| Crystal | Symmetry | Theory | Direction-averaged hole mass m_h (harmonic mean) [m_e] | Total energy with respect to the Pm configuration with 62% unlike-atom pairs [meV/atom] |
|---|---|---|---|---|
| Cd2HgZnS4 | P1 | r²SCAN | 0.364 | -2.224 |